Computed values

Mg2CdZn2Te5 (I-4m2); r²SCAN + SOC; r2SCAN gap with SOC: 1.69 eV
Ba₂AsI (R3̄m); r²SCAN + SOC; r2SCAN gap with SOC: 1.40 eV